First-principles data

According to HSE, Au2CuAs (P4/mmm) (remark: doubtful: it includes the strain energy of another functional's geometry) has a ΔEf of 0.11 eV per atom.
According to HSE, Ba3 O1 P2 Zn1 (P4/mmm) has a ΔEf of -1.34 eV per atom.
At the r²SCAN level, F2 O1 Sb2 Sr2 Ti2 (I4/mmm) shows a ΔEf of -2.48 eV per atom.
At the GGA-PBEsol level, Cd3Sn3Se5Te (C2/m) shows a ΔEf of -0.42 eV per atom.
At the RPA@r2SCAN level, MoCr2InB4 (molybdenum chromium indium boride) (Pmmm) shows a ΔEf of -0.25 eV per atom.
At the r²SCAN level, ordered GaP0.6As0.4 (C2) shows a ΔEf of -0.49 eV per atom.
According to GGA-PBEsol, Pb2Hg3S4Se (R3m) has a ΔEf of -0.22 eV per atom.
At the LDA level, C3 K1 Mn1 N3 (Fm-3m) (remark: doubtful: it includes the strain energy of another functional's geometry) shows a ΔEf of -0.24 eV per atom.
At the SevenNet-l3i5 (machine-learned potential) level, Tl3NbO4 (thallium niobium oxide) (I-42m) shows a ΔEf of -1.49 eV per atom.
At the LDA level, ZrV2Se6 (zirconium vanadium selenide) (P-31m) (remark: doubtful: it includes the strain energy of another functional's geometry) shows a ΔEf of -0.85 eV per atom.
At the GGA-PBEsol level, LaNiO3 (lanthanum nickel oxide) (Pm-3m) shows a ΔEf of -2.28 eV per atom.
At the GGA-PBEsol level, SnGe4Se5 (Immm) shows a ΔEf of -0.28 eV per atom.
According to GGA-PBEsol, FeIn2SnO6 (iron indium tin oxide) (R3) has a ΔEf of -1.47 eV per atom.
According to MACE-MPA-0 (machine-learned potential), Co4PtAl5 intermetallic (P4/mmm) has a ΔEf of -0.67 eV per atom.
At the GGA-PBEsol level, Cd1 Ge1 Li2 Te4 (I-42m) shows a ΔEf of -0.45 eV per atom.
At the HSE level, Y4CoIrPd intermetallic (P2/m) shows a ΔEf of -0.56 eV per atom.